First-principles data

According to DD-r2SCANH, MgCN2 (I-42d) has an energy by which the lowest direct gap exceeds the band gap with the DD-r2SCANH functional of 0.30 eV.
According to DD-r2SCANH with spin-orbit coupling, Li6Sn2O7 (P-1) has an energy by which the lowest direct gap exceeds the band gap with the DD-r2SCANH functional of 0.00 eV.
According to DD-r2SCANH with spin-orbit coupling, AgCd2AlTe4 (I-42m) has an energy by which the lowest direct gap exceeds the band gap with the DD-r2SCANH functional of 0.00 eV.
According to DD-r2SCANH, PrYO3 (Pnma) (remark: 4f levels left out) has an energy by which the lowest direct gap exceeds the band gap with the DD-r2SCANH functional of 0.00 eV.
According to DD-r2SCANH with spin-orbit coupling, LaBi2O4Cl (P2_1/c) has an energy by which the lowest direct gap exceeds the band gap with the DD-r2SCANH functional of 0.00 eV.
At the DD-r2SCANH with spin-orbit coupling level, Na2Te2O7 (Imma) shows an energy by which the lowest direct gap exceeds the band gap with the DD-r2SCANH functional of 0.02 eV.
At the DD-r2SCANH with spin-orbit coupling level, MgGa2HfN4 (I-42m) shows an energy by which the lowest direct gap exceeds the band gap with the DD-r2SCANH functional of 0.66 eV.
At the DD-r2SCANH with spin-orbit coupling level, kesterite Ag2ZnSiSe4 shows an energy by which the lowest direct gap exceeds the band gap with the DD-r2SCANH functional of 0.00 eV.